Calculated properties

W solutes at the symmetric Σ3 (111)[1-10] tilt boundary in bcc Mo, 1.45 solute atoms per nm²; RPBE (remark: the same calculation in r2SCAN missed its lab check; the solute's site lies off the boundary plane); segregation energy from its most stable site in bulk Mo (negative if bound) (most stable site): 0.00 eV